| compound | symmetry | system | theory | remark | result |
|---|---|---|---|---|---|
| Ge7S6Te | No. 166 | - | PET-MAD-S 1.6 (machine-learned potential) | - | lowest zone-centre optic mode frequency (negative when imaginary) -144.2 cm^-1 |
| Ti2Co3Cu | No. 166 | - | DFT (PBEsol) | - | lowest zone-centre optic mode frequency (negative when imaginary) -83.97 cm^-1 |
| UPt5Al2 | No. 139 | - | MACE-MPA-0 (machine-learned potential) | - | lowest zone-centre optic mode frequency (negative when imaginary) 55.47 cm^-1 |
| Ti8MoWNi6 | I4/mmm | - | MACE-MPA-0 (machine-learned potential) | - | lowest zone-centre optic mode frequency (negative when imaginary) -98.03 cm^-1 |
| La4Zn2In | R-3m | - | DFT (PBEsol) | - | lowest zone-centre optic mode frequency (negative when imaginary) 29.20 cm^-1 |
| ScCu2Ni2In | No. 115 | - | PET-OMat-S (machine-learned potential) | - | lowest zone-centre optic mode frequency (negative when imaginary) 74.29 cm^-1 |
| CrTe2 | - | sheet | PET-OMat-S (machine-learned potential) | - | lowest zone-centre optic mode frequency (negative when imaginary) 97.01 cm^-1 |
| RhPt5Ag4 | No. 123 | - | DFT (PBEsol) | - | lowest zone-centre optic mode frequency (negative when imaginary) 30.15 cm^-1 |
| Sn3As4 | No. 215 | under an applied pressure of 3 GPa | MACE-MPA-0+D3(BJ) (machine-learned potential) | - | lowest zone-centre optic mode frequency (negative when imaginary) 47.17 cm^-1 |
| PuSi2 | P6/mmm | - | r2SCAN meta-GGA | not the ground state; doubtful: the cell isn't fully relaxed | lowest zone-centre optic mode frequency (negative when imaginary) 93.73 cm^-1 |
| HgWO4 | No. 88 | - | SevenNet-l3i5 (machine-learned potential) | - | lowest zone-centre optic mode frequency (negative when imaginary) 41.49 cm^-1 |
| Nb5Au | C2/m | - | DFT (PBEsol) | - | lowest zone-centre optic mode frequency (negative when imaginary) 104.9 cm^-1 |
| ScCu2O4 | No. 88 | - | SevenNet-l3i5 (machine-learned potential) | - | lowest zone-centre optic mode frequency (negative when imaginary) 145.2 cm^-1 |
| CdSnGePAs | No. 1 | - | DFT (PBEsol) | - | lowest zone-centre optic mode frequency (negative when imaginary) 33.12 cm^-1 |
| ZnTa2O6 | P42/mnm | - | MACE-MPA-0 (machine-learned potential) | - | lowest zone-centre optic mode frequency (negative when imaginary) 41.17 cm^-1 |
| Y4SeS2 | R-3m | - | MACE-MPA-0 (machine-learned potential) | - | lowest zone-centre optic mode frequency (negative when imaginary) 59.21 cm^-1 |
| VMo6Cr | No. 65 | - | HSE06 hybrid DFT | - | lowest zone-centre optic mode frequency (negative when imaginary) 153.2 cm^-1 |
| YBiO4 | No. 141 | - | DFT (PBEsol) | - | lowest zone-centre optic mode frequency (negative when imaginary) -37.06 cm^-1 |
| CaB4O7 | No. 63 | - | DFT (PBEsol) | - | lowest zone-centre optic mode frequency (negative when imaginary) 192.4 cm^-1; mean clamped-ion dielectric constant 3.165; zero-frequency electronic refractive index (directional average) 1.779 |
| Ti2NbHfSi4 | No. 47 | - | MACE-MPA-0 (machine-learned potential) | - | lowest zone-centre optic mode frequency (negative when imaginary) -93.97 cm^-1 |
| PuCo2 | No. 227 | - | optPBE-vdW | doubtful | lowest zone-centre optic mode frequency (negative when imaginary) 69.40 cm^-1 |
| C9H5N | No. 2 | under an applied pressure of 0.5 GPa | rVV10 | - | lowest zone-centre optic mode frequency (negative when imaginary) 30.57 cm^-1 |
| C14H16Cu2N8S4 | No. 2 | under an applied pressure of 1.5 GPa | rVV10 | - | lowest zone-centre optic mode frequency (negative when imaginary) 65.83 cm^-1 |
| SrAgAs | I41md | - | PET-MAD-S 1.6 (machine-learned potential) | - | lowest zone-centre optic mode frequency (negative when imaginary) 53.16 cm^-1 |